DFT results

r2SCAN+U run on LiFeCl4 in Fdd2 finished: volume = 20.6 Å³/atom
r2SCAN meta-GGA run on La3BN4 in Pna21 finished: volume = 15.7 Å³/atom